Simulation summary

(010) NbCo6Al5 surface (Cmmm), d_slab = 6.1 Å | PBEsol | density of states within about 0.2 eV of the Fermi level: 0.869 states/eV per atom | spin polarisation near the Fermi level: -5.29 %
(11-20) CaHg2 surface (P6/mmm), d_slab = 12.2 Å | r2SCAN+D3(BJ)-ATM+SOC (remark: doubtful) | density of states within about 0.2 eV of the Fermi level: 0.625 states/eV per atom
(11-20) Ti4C2SbP surface (P-6m2), d_slab = 4.8 Å | PBEsol | density of states within about 0.2 eV of the Fermi level: 0.589 states/eV per atom
VGe2 (P6222) | r2SCAN | density of states within about 0.2 eV of the Fermi level: 0.594 states/eV per atom